Computed values

According to r2SCAN+rVV10, I4/mmm ZrH2(101) on Fm-3m Al(110), fit 2 has a work of separation per unit area of 1.97 J/m^2, a minimum atom–atom distance between film and substrate of 1.97 Å and a Φ(ZrH2) − Φ(Al) of -0.382 eV.
According to r2SCAN+rVV10, CaSnF6(01-12) on ZnO(11-20) has a work of separation per unit area of 1.37 J/m^2, a minimum atom–atom distance between film and substrate of 2.03 Å and an interface dipole potential step ΔV of 1.18 eV.
According to r2SCAN+rVV10, P2/c ScTaO4(110) on R-3 MgTiO3(10-14) has a work of separation per unit area of 1.80 J/m^2, a minimum atom–atom distance between film and substrate of 1.98 Å and an interface dipole potential step ΔV of 0.456 eV.
At the r2SCAN+rVV10 level, Ni3Si(100) on LuRh2(100) shows a work of separation per unit area of 4.11 J/m^2, a minimum atom–atom distance between film and substrate of 2.43 Å and a Φ(Ni3Si) − Φ(LuRh2) of 0.742 eV.
According to r2SCAN+rVV10, Nb2GaC(0001) on TaC(100), fit 2 has a work of separation per unit area of 3.89 J/m^2, a minimum atom–atom distance between film and substrate of 2.22 Å and a Φ(Nb2GaC) − Φ(TaC) of 1.10 eV.
According to r2SCAN+rVV10, Pt(110) on MgPd(110) has a work of separation per unit area of 3.58 J/m^2, a minimum atom–atom distance between film and substrate of 2.53 Å and a Φ(Pt) − Φ(MgPd) of 1.31 eV.
At the r2SCAN+rVV10 level, Cr(111) on V2O5(001) (remark: this method failed a lab check: work of separation) shows a work of separation per unit area of 3.86 J/m^2.
At the r2SCAN+rVV10 level, SnWO4(100) on Zr3GeO8(101) shows a work of separation per unit area of 1.25 J/m^2, a minimum atom–atom distance between film and substrate of 2.07 Å and an interface dipole potential step ΔV of 1.09 eV.
At the r2SCAN+rVV10 level, δ-NbN(100) on Li2Te(110) (remark: this method failed a lab check: work of separation) shows a work of separation per unit area of 0.899 J/m^2.
According to r2SCAN+rVV10, Pnma Sb2S3(100) on Pnma GeSe(001) has a work of separation per unit area of 0.425 J/m^2, a minimum atom–atom distance between film and substrate of 3.44 Å and an interface dipole potential step ΔV of 0.170 eV.
At the r2SCAN+rVV10 level, Nb2Se3(10-1) on LiI(110) (remark: this method failed a lab check: work of separation) shows a work of separation per unit area of 0.269 J/m^2.
According to r2SCAN+rVV10, In(101) on Nb5N6(0001) has a work of separation per unit area of 1.74 J/m^2, a minimum atom–atom distance between film and substrate of 2.89 Å and a Φ(In) − Φ(Nb5N6) of 0.422 eV.
At the r2SCAN+rVV10 level, Ir2Si(010) on CsF(110) (remark: this method failed a lab check: work of separation) shows a work of separation per unit area of 0.717 J/m^2.
According to r2SCAN+rVV10, P-6m2 WC(10-10) on Fdd2 Y3Ge5(001) has a work of separation per unit area of 2.95 J/m^2, a minimum atom–atom distance between film and substrate of 2.03 Å and a Φ(WC) − Φ(Y3Ge5) of 1.07 eV.
According to r2SCAN+rVV10, P63/mmc WSe2(0001) on R-3c Al2O3(0001) has a work of separation per unit area of 0.472 J/m^2, a minimum atom–atom distance between film and substrate of 2.83 Å and an interface dipole potential step ΔV of -0.379 eV.
According to r2SCAN+rVV10, Fm-3m Au(100) on P-43m Cu3TaTe4(100) (remark: this method failed a lab check: work of separation) has a work of separation per unit area of 1.18 J/m^2.
At the r2SCAN+rVV10 level, hexagonal MoS2(0001) on WS2(0001), fit 2 shows a work of separation per unit area of 0.320 J/m^2, a minimum atom–atom distance between film and substrate of 3.36 Å and an interface dipole potential step ΔV of 0.0244 eV.
At the r2SCAN+rVV10 level, MoO3(100) on HfSe2(0001) shows a work of separation per unit area of 0.176 J/m^2, a minimum atom–atom distance between film and substrate of 3.04 Å and an interface dipole potential step ΔV of 0.771 eV.
At the r2SCAN+rVV10 level, W2B(101) on TiN(100), fit 2 shows a work of separation per unit area of 2.55 J/m^2, a minimum atom–atom distance between film and substrate of 2.15 Å and a Φ(W2B) − Φ(TiN) of 1.65 eV.
At the r2SCAN+rVV10 level, Fm-3m Al(100) on I4/mmm Y2BiO2(103), fit 3 shows a work of separation per unit area of 1.25 J/m^2, a minimum atom–atom distance between film and substrate of 1.81 Å and a Φ(Al) − Φ(Y2BiO2) of 0.925 eV.
At the r2SCAN+rVV10 level, P3112 V6C5(0001) on P-6m2 WC(11-20) shows a work of separation per unit area of 5.20 J/m^2, a minimum atom–atom distance between film and substrate of 1.44 Å and a Φ(V6C5) − Φ(WC) of 0.737 eV.
According to r2SCAN+rVV10, YNi2(100) on cubic ZnS(100) (remark: this method failed a lab check: work of separation) has a work of separation per unit area of 2.94 J/m^2.
According to r2SCAN+rVV10, K(100) on KYS2(10-14) (remark: this method failed a lab check: work of separation) has a work of separation per unit area of 0.240 J/m^2.
At the r2SCAN+rVV10 level, K2PdCl4(001) on KCl(100) shows a work of separation per unit area of 0.213 J/m^2, a minimum atom–atom distance between film and substrate of 3.03 Å and an interface dipole potential step ΔV of -1.16 eV.